Formula; Space group; System; Functional; Result
ordered Zr0.5Ti1.5Mn; P4/mmm; -; MVS; DOS near EF (about ±0.4 eV) 1.141 states/eV per atom
VNi2Te3; P21/m; -; BEEF-vdW; DOS near EF (about ±0.4 eV) 0.704 states/eV per atom
VMoCu10; C2/m; -; LAK; "DOS near EF (about ±0.4 eV) 0.499 states/eV per atom; spin polarisation of the electronic states near the Fermi level -8.06 %; maximum local spin moment 2.099 μB"
Sr2RuPt3Ge4; P-4m2; neutral Pt interstitial, 30-atom cell; r²SCAN; DOS near EF (about ±0.4 eV) 0.367 states/eV per atom